Calculated properties

Al(MeCp) adsorbed on Al-terminated D023-ZrAl3(110) was studied in optB88-vdW//rev-vdW-DF2 (remark: the same calculation in rev-vdW-DF2 missed its lab check), where its adsorption energy (negative if bound) equals -1.84 eV and its formation energy (against Al(s), CH4(g) and H2(g)) equals 5.26 eV.
The Y_Hf–Ta_Hf complex in m-hafnium(IV) oxide (most stable geometry for each charge state) was studied in HSEsol (remark: the supercell may bias an open shell's anisotropy; not checked against measurements), where its lowest principal value of the elastic dipole (positive if it expands the crystal) (charge +1, Fermi level at the valence band top) equals 1.3 eV, its middle principal value of the elastic dipole (positive if it expands the crystal) (charge +1, Fermi level at the valence band top) equals 3.6 eV and its highest principal value of the elastic dipole (positive if it expands the crystal) (charge +1, Fermi level at the valence band top) equals 5.2 eV.
Within r2SCAN+rVV10, the reaction AlMe2(OiPr) → AlMe(OiPr)* + Me* (dissociative adsorption) on bare amorphous InGaZnO4 (1.16 nm² cell) (remark: one patch of a glass that a learned potential made; charges from the smooth valence density) is found to have a Bader charge of the reacting Zn atom at the transition state of 1.19 e, a Bader charge of the reacting O atom at the transition state of -1.43 e, a Bader charge of the reacting Al atom at the transition state of 2.37 e and a Bader charge of the reacting C atom at the transition state of -0.66 e.
Within DFT (PBEsol), Al-site Mg at the [001] symmetric tilt Σ5 (310) boundary in the L1₂ intermetallic Al₃Sc (Γ = 1/1.06 atoms/nm²) (remark: not checked against measurements) is found to have a Rice-Wang change in the work of separation per solute atom (negative if embrittling) (solute left where the cleavage finds it) of 0.05 eV.